formula & symmetry & system & method & remark & theoretical smallest direct gap [eV] \\
\hline
ordered K0.5Na0.5HgBr3(11-20) & R-3 & 7.1-Å-thick slab & LDA & - & 2.722 \\
LaYO4 & Cm & (010) surface, 5.9 Å film & HISS & - & 4.473 \\
SnSi2Ge3 & C2/m & (110) surface, 7.9 Å film, hydrogen-capped & HSE06 & - & 1.801 \\
MgCd3Zn2S6(10-10) & P31m & 12.0-Å-thick slab & r2SCAN+D4 & - & 2.601 \\
La2TaN3O(100) & Immm & 7.9-Å-thick slab & HISS & - & 2.416 \\
Fr2NaAsBr6(110) & Fm-3m & 15.6-Å-thick slab & HSE06 & - & 3.486 \\
Sr3Si2As4 & C2/c & - & r2SCAN & - & 1.237 \\
N2S3Cl2 & P21 & - & rVV10 & - & 1.522 \\
CsRbHCl(11-20) & R3m & 6.8-Å-thick slab & HSE12s & - & 3.318 \\
CdZnGe2O6 & C2/c & (001) surface, 5.3 Å film & HSE06 & - & 2.585 \\
GaBAs2(11-20) & P3m1 & 3.7-Å-thick slab & HSE06 & - & 2.015 \\
ScTlGeBr6(11-20) & P312 & 7.0-Å-thick slab & HISS+SOC & - & 4.259 \\
ordered In0.4Al0.6P0.6As0.4(010) & Cm & 4.0-Å-thick slab & HISS+SOC & - & 2.999 \\
ordered Cd0.25Zn0.75Se0.5Te0.5(11-20) & R3m & 6.3-Å-thick slab & vdW-DF3-opt1 & - & 1.550 \\
LiLaAg2P2 & - & (10-10) film, about 15 Å thick (on the ordered crystal's own axes) & HSE06 & - & 0.666 \\
Rh2MoO6(001) & P42/mnm & 4.5-Å-thick slab & HSE06 & doubtful & 1.423 \\
In3Ga3SSe5 & Cm & freestanding sheet, layer number N = 1 & rVV10 & - & 1.469 \\
ordered Ga0.6Al0.4As0.4Sb0.6(100) & I-4m2 & 4.2-Å-thick slab & HSE06 & doubtful: the cells may differ in a second way, such as a distortion that only some of them made, so their differences needn't come from the stated change & 1.641 \\
Pt2SSe3 & Cm & sheet, 2 layers & BEEF-vdW & - & 0.861 \\
Ga3NP2(010) & Imm2 & 5.5-Å-thick slab & LDA & - & 0.482 \\
ordered In0.75Al0.25As(11-20) & P3m1 & 6.3-Å-thick slab & HSE06 & - & 1.626 \\
Y5CN4(11-20) & R-3m & 6.9-Å-thick slab & HISS & doubtful & 0.987 \\
Sn4GeS5Se5 & Cm & - & LDA & - & 0.600 \\
RbSnCl2I(110) & P-1 & 18.4-Å-thick slab & PBEsol & - & 2.526 \\
antifluorite dimagnesium carbide(110) & - & 11.5-Å-thick slab & PBEsol+D3(BJ) & - & 0.538 \\
MgCd2S3 & Cmc21 & (100) surface, 6.1 Å film & HSEsol+SOC & - & 3.377 \\
ordered FrBr0.8I0.2(100) & Immm & 5.2-Å-thick slab & HSE06 & - & 4.377 \\
Pb6S5Te(110) & P2/m & 7.3-Å-thick slab & HSE06 & - & 1.693 \\
YSiTe3 & P-31m & freestanding sheet, 3L & LDA+SOC & - & 0.839 \\
ordered HgSe0.5Te0.5(110) & I-42d & 4.5-Å-thick slab & PBEsol & - & 1.233 \\
CaInO2Cl & C2/m & - & OFR2 & - & 3.144 \\
CdHgOSe(100) & Pca21 & 6.7-Å-thick slab & HSE12s+SOC & - & 1.533 \\